Computed values

According to rVV10, Cl incorporated on the O sublattice (ClO) (4-fold site) in BaTiAs2O8 in P-3 (1 in 24) (remark: doubtful: it includes the strain energy of another functional's geometry) has a substitution energy of 1.73 eV.